YAu3Zn2 (space group P63/mmc); r2SCAN meta-GGA; dNN(Au–Zn) 2.66 angstrom; dNN(Y–Au) 3.00 angstrom
Cs2MnU2Te6 (space group No. 12); r2SCAN+rVV10; dNN(Mn–Te) 2.95 angstrom; dNN(U–Te) 3.06 angstrom; dNN(Cs–Te) 3.79 angstrom
Cr2Ru (space group No. 227); r2SCAN meta-GGA; shortest Cr–Cr bond length 2.34 angstrom; dNN(Cr–Ru) 2.74 angstrom
cubic struvite analogue CsMgAsO4·6H2O; r2SCAN meta-GGA; dNN(H–O) 0.99 angstrom; dNN(As–O) 1.69 angstrom; dNN(Mg–O) 2.07 angstrom; dNN(Cs–O) 3.63 angstrom
BaSbBr (space group No. 11); r2SCAN+rVV10; shortest Sb–Sb bond length 2.93 angstrom; dNN(Ba–Br) 3.34 angstrom
LaNdCu2O2Te2 (space group No. 99); r2SCAN meta-GGA; dNN(Nd–O) 2.37 angstrom; dNN(La–O) 2.39 angstrom; dNN(Cu–Te) 2.64 angstrom
BaVOF4 (space group No. 29); r2SCAN+U; dNN(V–O) 1.71 angstrom; dNN(V–F) 1.86 angstrom; dNN(Ba–F) 2.66 angstrom
YbGa4Ge2 (space group No. 108); r2SCAN meta-GGA; dNN(Ga–Ge) 2.45 angstrom; shortest Ga–Ga bond length 2.52 angstrom; dNN(Yb–Ge) 2.89 angstrom
YbTa2B6 (space group P6/mmm); r2SCAN meta-GGA; shortest B–B bond length 1.79 angstrom; dNN(Ta–B) 2.42 angstrom; dNN(Yb–B) 2.63 angstrom
HgGeAsBr (space group P3m1); r2SCAN+rVV10; dNN(Ge–As) 2.46 angstrom; dNN(Hg–Ge) 2.51 angstrom; dNN(Hg–Br) 2.82 angstrom
Rb2Ag2SnTe4 (space group Fmm2); r2SCAN+rVV10; dNN(Ag–Te) 2.78 angstrom; dNN(Sn–Te) 2.78 angstrom; dNN(Rb–Ag) 3.64 angstrom
C7H4FO5PZn2 (space group No. 14); r2SCAN+rVV10; dNN(H–C) 1.08 angstrom; dNN(C–O) 1.26 angstrom; shortest C–C bond length 1.39 angstrom; dNN(P–O) 1.51 angstrom; dNN(Zn–O) 1.92 angstrom; dNN(Zn–F) 2.00 angstrom
IrP3O9 (space group No. 9); r2SCAN meta-GGA; dNN(P–O) 1.49 angstrom; dNN(Ir–O) 2.02 angstrom
RbKFeBr4 (space group No. 2); r2SCAN+U+rVV10; dNN(Fe–Br) 2.44 angstrom; dNN(K–Br) 3.31 angstrom; dNN(Rb–Br) 3.40 angstrom
Ce3Pt4 (space group No. 148); r2SCAN meta-GGA; shortest Pt–Pt bond length 2.87 angstrom; dNN(Ce–Pt) 2.89 angstrom
TaNb14Al (space group No. 123); r2SCAN meta-GGA; shortest Nb–Nb bond length 2.83 angstrom; dNN(Ta–Nb) 2.85 angstrom; dNN(Nb–Al) 2.88 angstrom